Simulation summary

r²SCAN+rVV10 predicts that a C atom (bonded to 2 H, C and S) of intact adsorbed HexSH on dehydrated amorphous SiO2 with strained, exposed Si sites and 1.4 free OH/nm² (adsorbate coverage of 0.69 per nm²) (remark: one small patch, and a learned potential made the glass; the surface is metastable, as it has a lower form) has a bond length C-H of 1.09 Å, a bond length C-C of 1.52 Å, a bond length C-S of 1.83 Å and a height above the adsorbate-free surface's top heavy atom of 0.7 Å.